AlN(0001) with 0.75 F per top-layer Al atom, surface Al atom (bonded to 3 N, and to C of the adsorbate; 1.8 Å below the adsorbate-free surface's top heavy atom) beside intact adsorbed CO, 1.00 nm⁻² coverage by PBEsol ΔSCF on r2SCAN+rVV10 geometries (remark: its lab check passed, but had no case like this; the slab has an unscreened polarization field; the slab's own field lowers the top's lines by roughly 0.55 eV against the substrate's; a bond of the surface opens) -> Al 2p3/2 CLS relative to the substrate component 0.42 eV
bare α-Al2O3(0001), surface Al atom (bonded to 3 O, and to Br of the adsorbate; 0.4 Å above the adsorbate-free surface's top heavy atom; one of 3 alike) beside intact adsorbed TiBr4, coverage 0.73 per nm² by PBEsol ΔSCF on r2SCAN+rVV10 geometries (remark: its lab check passed, but had no case like this; partly dissociated, with a bond stretched by over 18%) -> Al 2p3/2 CLS relative to the substrate component 0.30 eV